First-principles data

Task: estimate the DFT-PBEsol result for RuSi$_{2}$ in Fm-3m, #225.
Answer: density of states within about 0.2 eV of the Fermi level 0.733 states/eV per atom and mean Fermi velocity 5.725 10⁵ m/s

Q: What does DFT-PBE give for NiRu in P4/mmm, #123?
A: The density of states within about 0.2 eV of the Fermi level is 1.427 states/eV per atom and the mean Fermi velocity is 3.587 10⁵ m/s.